Calculated properties

FrNa2P [Pmmn] / GGA-PBEsol / lattice constant a: 4.957 Å / lattice constant b: 6.878 Å / lattice constant c: 7.438 Å / density: 3.928 g/cm³ / mean distance to the nearest neighbour: 3.131 Å / mean distance from Na to its 6 nearest neighbours: 2.957 Å
Mg3AgCu2 [P4/mmm], (110) facet, 4.4 Å film / r²SCAN+SOC (remark: doubtful: it includes the strain energy of another functional's geometry) / surface energy: 0.96 J/m²